First-principles data

When CH3OH adsorbed on Rh(111) precovered with 9.9 F per nm² (1.01 nm² cell) is calculated with optB88-vdW//rev-vdW-DF2 (remark: the same calculation in rev-vdW-DF2 missed its lab check on clean surfaces), the adsorption energy (negative if bound) is -1.67 eV and the change in adsorption energy from the clean surface (positive if weaker) is -0.97 eV.
We ran rev-vdW-DF2 on an ordered monolayer of the amine C18H39N (R-NH2 → RNH2*, R = octadecyl) on pristine (0001) facet of Ru (grafting density 5.29 molecules/nm², 1 per simulation cell) (remark: not checked against measurements) and found that its reaction energy per molecule (from the uncoated surface and the gas, negative if favourable) is -2.39 eV, its reaction energy per area (from the uncoated surface and the gas, negative if favourable) is -12.6 eV/nm² and its work function of the uncoated surface is 5.35 eV.